DFT (PBEsol) gives Cd2Ga8Sb8TeS (Pm) a calculated energy band gap of 0.00 eV.
DFT (PBEsol) predicts that MoVN₂ (#187) has a D(E) averaged from about 0.2 eV below to about 0.2 eV above E_F of 0.456 states/eV per atom and an average electron speed at the Fermi level of 4.425 10⁵ m/s.